| Compound | System | Functional | Remark | Frozen-atom removal energy (to take neutral SiCl3 far away with every atom frozen) [eV] |
|---|---|---|---|---|
| pristine Si(100) in the p(2×2) buckled-dimer reconstruction after an uptake of 10.2 Cl atoms nm⁻² | recoil ejection of SiCl3 from the surface, entire SiCl3 fragment knocked perpendicularly away from the surface, initially held by 1 Si–Si bond with its Si atom 1.03 Å lower than the highest atom, lateral cell area 1.18 nm², 0 K | DFT (r2SCAN) | this method missed its lab check on differences between elements' cohesive energies | 2.59 |